{"formula": "NaLiPtH4", "sg": "I-4m2", "xc": "DFT-r2SCAN", "formation energy [eV/atom]": -0.44}
{"formula": "(001) Pb3SSe2 surface", "sg": "No. 71", "case": "film thickness 12.8 Å", "xc": "revTPSS", "ionization potential [eV]": 4.70}
{"formula": "HfSiO4", "sg": "I41/amd", "case": "(110) surface, 4.7 Å film", "xc": "DFT-PBE", "surface energy [J/m2]": 1.20}
{"formula": "(101) LaRu2P2 surface", "sg": "No. 139", "case": "film thickness 3.8 Å", "xc": "DFT-PBE", "mean distance to the nearest neighbour [Å]": 2.425, "distance between the film's outermost nuclei [Å]": 2.358, "shortest distance between two atoms [Å]": 2.272}
{"formula": "bcc Fe", "sg": "No. 229", "xc": "optB88-vdW", "density of states within about 0.2 eV of the Fermi level [states/eV per atom]": 0.964, "mean Fermi velocity [10⁵ m/s]": 3.965, "spin polarisation near the Fermi level [%]": 45.27, "largest spin moment on one atom [μB]": 2.213, "measured": "ordered moment 2.18 μB (for Fe, spin moment, 3d plus 4s, neutron diffraction)"}
{"formula": "GeSi5", "sg": "No. 44", "xc": "SCAN", "calculated smallest direct gap [eV]": 1.315}
{"formula": "Ge2STe", "sg": "No. 160", "xc": "DFT-HSE06", "calculated widest gap near the Fermi level [eV]": 0.884, "calculated gap between filled and empty levels [eV]": 0.884}
{"formula": "1T-PtSSe", "case": "atomically thin sheet, 2 ML", "xc": "DFT-r2SCAN", "remark": "doubtful", "electron affinity [eV]": 5.48}
{"formula": "Sc2Nb2BC", "sg": "Cm", "case": "P substituting for C (next to 4 Nb and 2 Sc), 1 in 4", "xc": "DFT-PBE", "density of states within about 0.4 eV of the Fermi level [states/eV per atom]": 0.617}
{"formula": "Ca2Al3As3", "sg": "No. 99", "case": "neutral Al vacancy (10-fold site), 32-atom cell, chemical potentials of the pure elements", "xc": "DFT-PBEsol", "formation energy [eV]": 0.66}
{"formula": "Hf2Au", "sg": "No. 139", "case": "Nb atom occupying a Hf lattice site, with 5.56% niobium", "xc": "DFT-PBEsol", "density of states within about 0.4 eV of the Fermi level [states/eV per atom]": 0.532}
{"formula": "CsRbPtCl6", "sg": "No. 216", "xc": "r2SCAN+SOC", "volume [Å³/atom]": 29.3}
{"formula": "wolframite InTaO4", "sg": "P2/c", "case": "(010) surface, 11.6 Å film", "xc": "DFT-PBEsol", "surface energy [J/m2]": 0.87}
{"formula": "Td-WTe2", "xc": "PBE+D3(BJ)", "formation energy [eV/atom]": -0.09, "measured": "formation enthalpy -38 kJ/mol (single crystal, 298.15 K, fluorine combustion calorimetry)"}
{"formula": "Li2HOI", "sg": "Pnma", "case": "(001) surface, 13.0 Å film", "xc": "HSE06@PBE", "calculated band gap [eV]": 4.82}
{"formula": "CuPd", "sg": "No. 166", "xc": "DFT-PBEsol", "lattice constant a [Å]": 4.190, "lattice constant c [Å]": 5.130, "density [g/cm³]": 10.86, "mean distance to the nearest neighbour [Å]": 2.565, "mean distance from Pd to its 8 nearest neighbours [Å]": 2.566}
{"formula": "MnPSe3", "sg": "No. 148", "case": "atomically thin sheet, 1 layer thick", "xc": "DFT (LDA)", "remark": "not the ground state", "work function [eV]": 4.96}
{"formula": "Zn2SnGeP4", "sg": "No. 82", "xc": "DFT-PBEsol", "density [g/cm³]": 4.411, "mean distance to the nearest neighbour [Å]": 2.367, "lattice constant a [Å]": 5.524, "lattice constant c [Å]": 11.01, "mean distance from Sn to its 4 nearest neighbours [Å]": 2.506, "mean distance from Ge to its 4 nearest neighbours [Å]": 2.342}
{"formula": "orthorhombic tridymite (SiO2)", "sg": "No. 20", "case": "(110) surface, film thickness 13.2 Å", "xc": "DFT-HSE06", "calculated band gap [eV]": 3.17, "measured": "bulk SiO2 (phase not stated): band gap 9.2 eV"}
{"formula": "TaW3C4", "sg": "No. 25", "case": "Se atom occupying a C lattice site (next to 2 Ta and 4 W), substituted fraction x = 1/16", "xc": "r2SCAN+rVV10", "remark": "doubtful: it includes the strain energy of another functional's geometry", "substitution energy [eV]": 2.04}
{"formula": "Ni6Sn2BiSb", "sg": "No. 25", "xc": "DFT-PBE", "formation energy [eV/atom]": 0.08}
{"formula": "LaScSi", "sg": "I4/mmm", "case": "(100) surface, 4.3 Å film", "xc": "WC", "work function [eV]": 1.80}
{"formula": "wurtzite GaAs", "sg": "P63mc", "xc": "HSE06@PBE", "calculated band gap [eV]": 0.75, "measured": "GaAs (phase not stated): band gap 1.4 eV (n+ layer, rounded value)"}
{"formula": "(110) ZrSiO4 surface", "sg": "No. 141", "case": "film thickness 9.3 Å", "xc": "DFT-PBEsol", "ionization potential [eV]": 7.69}
{"formula": "AgP2SbSe6", "sg": "No. 5", "case": "atomically thin sheet, 1 layer thick", "xc": "PBE+D3(BJ)", "calculated smallest direct gap [eV]": 1.418}
{"formula": "NbCo2", "sg": "No. 141", "xc": "DFT-r2SCAN", "density of states within about 0.4 eV of the Fermi level [states/eV per atom]": 1.480}
{"formula": "In3GaSe4", "sg": "No. 11", "xc": "PET-OMat-S+D3(BJ) (machine-learned potential)", "lowest optical phonon at the zone centre (negative if imaginary) [cm⁻¹]": 17.55}
{"formula": "(010) GeSiO4 surface", "sg": "No. 65", "case": "film thickness 6.2 Å", "xc": "MACE-MPA-0 (machine-learned potential)", "surface energy [J/m2]": 0.81}
{"formula": "In2GaAsSb2", "sg": "No. 31", "case": "neutral Sb antisite on the As site, 24-atom supercell", "xc": "DFT-PBEsol", "mean outward shift of the defect site's first shell of neighbours [Å]": 0.129, "largest shift of a host atom [Å]": 0.161}
{"formula": "(001) rocksalt VC surface", "case": "film thickness 22.6 Å", "xc": "r2SCAN+rVV10", "work function [eV]": 4.33, "measured": "VC (Fm-3m): work function 3.85 eV (298 K)"}
{"formula": "BN", "sg": "P-6m2", "case": "neutral B vacancy (site 1 of 2), 48-atom cell", "xc": "DFT (LDA)", "net spin moment of the cell [μB]": 3, "largest spin moment on one atom [μB]": 0.301}
{"formula": "(0001) Sc2O3 surface", "sg": "No. 167", "case": "film thickness 7.1 Å", "xc": "DFT-PBE", "electron affinity [eV]": 3.50}